Within r²SCAN, the point defect Au_Ga in zinc-blende gallium phosphide (charge -2) (remark: such values missed their lab check, which had only other elements; one k-point can split like atoms by about 0.3 eV) is found to have an initial-state P 2p binding-energy shift from the perfect crystal (mean over 4 atoms 2.4 Å from the defect's centre) of -0.95 eV and an initial-state Ga 2p binding-energy shift from the perfect crystal (mean over 12 atoms 3.8 Å from the defect's centre) of -0.71 eV.